Computed values

Q: What does DFT (r2SCAN) give for Si-site Cl at the (113) twin boundary in the C54 phase of TiSi2 (substituting for Si 0.5 Å from the boundary plane, one solute atom per 0.72 nm², with a the shortest axis and c the longest) (remark: not checked against measurements)?
A: The impurity segregation energy with respect to a substitutional lattice site in bulk TiSi2 (negative if bound) is -0.41 eV.